Compound  Space group  Case  Theory  Remark  Ionization energy [eV]
2H-MoSSe  No. 186  two-dimensional crystal, 2 layers  LDA  doubtful  6.08
Na2ZnPH  No. 11  (100) slab, 6.0 Å film  r²SCAN+rVV10  -  2.23
Pb5CdS6  No. 164  (10-10) slab, 7.1 Å film  r²SCAN  -  5.23
HfSn2S3Se3  -  Pb_Sn (next to 4 S and 2 Se) in a sheet, 16.7% Pb  LDA  -  6.23
Na3HoCl6  No. 14  (001) slab, 20.1 Å film  PBEsol  -  6.36
K2BF6  No. 8  (010) slab, 10.4 Å film  PBEsol  -  6.79
Li2TlMnBr6  No. 2  (100) slab, 10.4 Å film  LDA  doubtful: the cells may differ in a second way, such as a distortion that only some of them made, so their differences needn't come from the stated change  6.15
Na2ThF6  P321  (10-10) surface, 20.7 Å film  r²SCAN+SOC  -  8.19
Pb3SnSe4  -  (110)-oriented film, about 12 Å thick ({100} on the underlying cubic axes), with Zn for the outermost Sn  PBEsol  -  4.29
SnTaNbO6  No. 8  (010) slab, 5.8 Å film  mBEEF  -  7.29
Na5HCl4  R-3m  (11-20) surface, 5.8 Å film  HSE06  -  5.41
GaAl2N2P  No. 156  (11-20) slab, 8.3 Å film  r²SCAN+D3(BJ)  -  4.85
Zn5S2SeTe2  No. 160  (11-20) slab, 6.0 Å film  LDA  -  5.76
Fe2P2O7  P21/c  (010) surface, 14.7 Å film  HSE06  -  5.86
YAl3O6  C2/c  (100) surface, 9.6 Å film  PBEsol  -  5.13
Sn2PtSe6  C2/m  sheet, 1 layer  HSE06  doubtful: this k-mesh is coarse for a metal  6.21